Computed values

DD-PBE0 on HSE06 geometries gives the hafnium-vacancy pair ($\mathrm{Hf_{Al}}$–$\mathrm{V_{N}}$) in wurtzite AlN (charge 0, spin 1, about Cs symmetry, nucleus: N with 4 Al at 1.87 to 1.91 Å, 3.57 Å from the atom with the most spin, mean of 2 alike) a ¹⁴N isotropic hyperfine coupling constant of 10.1 MHz, an axial part b of the ¹⁴N hyperfine interaction (A∥ = a$_{iso}$ + 2b) of 1.30 MHz, a ¹⁴N NQCC of -0.17 MHz and a Voronoi spin population of the atom of 0.059 electrons.
DD-PBE0 on HSE06 geometries gives interstitial Au in wurtzite GaN (P63mc) (charge 0, spin 1/2, about C1 symmetry, nucleus: N with 4 Ga at 1.91 to 1.97 Å, 1.91 Å from the atom with the most spin) a ¹⁴N isotropic hyperfine coupling constant of 31.4 MHz, an axial part b of the ¹⁴N hyperfine interaction (A∥ = a$_{iso}$ + 2b) of 4.33 MHz, a ¹⁴N NQCC of -1.15 MHz and a Voronoi spin population of the atom of 0.086 electrons.
r²SCAN on HSE06 geometries predicts that the beryllium-beryllium pair ($\mathrm{Be_{B}}$–$\mathrm{Be_{B}}$) in hexagonal BN (at the measured lattice, charge 0, spin 1, about C1 symmetry, nucleus: N with 2 B at 1.46 to 1.47 Å and 1 Be at 1.65 Å, 2.71 Å from the atom with the most spin) (remark: in a test radical the isotropic part was over 25% off the all-electron value) has a ¹⁴N isotropic hyperfine coupling constant of 16.3 MHz and an axial part b of the ¹⁴N hyperfine interaction (A∥ = a$_{iso}$ + 2b) of 13.0 MHz.